DFT results

Cu5 Ni1 Sn2 in Amm2, at 5 GPa
functional: DFT-PBEsol
electronic density of states at the Fermi level N(E_F): 0.375 states/eV per atom

NaCr2F7 in C2/c
functional: PBE+U
cell volume per atom: 13.0 Å3/atom

Au1 Cl6 Rb2 Y1 in Fm-3m
functional: DFT-PBE
cell volume per atom: 31.1 Å3/atom

LiBiHf2O6 in Fm-3m
functional: DFT-r2SCAN
density ρ: 8.270 g/cm^3
⟨d_NN⟩: 2.201 Å
lattice constant a: 8.129 Å
average distance from the Li site to its 12 nearest neighbors: 2.874 Å

HfPtSe10, sheet
functional: DFT-PBEsol
N(E) within ~0.2 eV of E_F: 0.361 states/eV per atom

PtZn in P63/mmc
functional: PET-OMAD-S (machine-learned potential)
remark: without LO-TO splitting
highest-frequency Γ mode without LO–TO splitting: 197 cm-1

Ge1 N8 Sn5 in Pm, +1.5% shear, axes [001] and [010]
functional: HSE06@PBE
remark: doubtful: the cell may not be fully relaxed
theoretical E_g^dir: 1.210 eV

Al1 Ga2 In1 O6 in Cm, +2% [001] uniaxial strain, lateral dimensions fixed
functional: MACE-MPA-0 (machine-learned potential)
strain energy per atom: 4.002 meV atom⁻¹
axial stress under uniaxial loading (tensile positive): 5.526 GPa

As1 Nb4 P3 in C2, +2.4% strain applied along the [010] axis
functional: DFT-PBE
maximum distance from P to its first-shell neighbors: 2.592 Å
⟨ε_⊥⟩: -0.620 %

Na1 Sn2 in I4/mmm
functional: PW91
remark: doubtful
mean Fermi velocity ⟨v_F⟩: 8.153 10⁵ m/s

S2 Se2 Sn1 Zr1 in P-3m1
functional: PBE+D3(BJ)
density ρ: 5.050 g/cm^3
⟨d_NN⟩: 2.635 Å
lattice constant a: 3.724 Å
cell length c: 11.83 Å
average distance from the Sn site to its 6 nearest neighbors: 2.695 Å

Ge4 S3 Sn1 Te2 in I4mm
functional: r2SCAN+SOC
remark: doubtful: it includes the strain energy of another functional's geometry
ΔH_f: -0.06 eV atom⁻¹